DFT results

[DFT-r2SCAN] (100) BaWTeO5F2 surface (P2_1/c, monoclinic): E_surf = 0.4 J/m^2
[DFT-r2SCAN] W2Mn3Si (P63/mmc), (21-30) surface: E_surf = 2.6 J/m^2
[DFT-r2SCAN] (10-1) HfGe11N16 surface (Pm, monoclinic) (remark: may be polar): E_surf = 1.7 J/m^2
[DFT-r2SCAN] (211) Nb2ReOs surface (Fm-3m, cubic): E_surf = 2.9 J/m^2
[r2SCAN+rVV10] (111) VSe2I2 surface (C2/m, monoclinic): E_surf = 0.2 J/m^2
[DFT-r2SCAN] (11-1) ScZn11Al surface (C2/m, monoclinic): E_surf = 1.0 J/m^2
[r2SCAN+U+rVV10] (100) spinel nickel orthogermanate surface (remark: may be polar): E_surf = 1.9 J/m^2
[r2SCAN+rVV10] (001) MnSnI4 surface (C2/m, monoclinic) (remark: perhaps lowered by a distortion): E_surf = 0.2 J/m^2